DFT results

crystal, theory, remark, bond dissociation energy at 0 K [eV]
the gas-phase dissociation Mo(CO)2(PH3) → Mo(CO)2 + PH3, CCSD(T)//ωB97X-D3(BJ), not checked against measurements; some of this molecule's thresholds have a large triples correction; a ground state's spin is unsure, 1.98
dissociation of gaseous WF3(NH2) into WF3 and NH2, r²SCAN-D4//ωB97X-D3(BJ), not checked against measurements; a ground state's spin is unsure, 3.70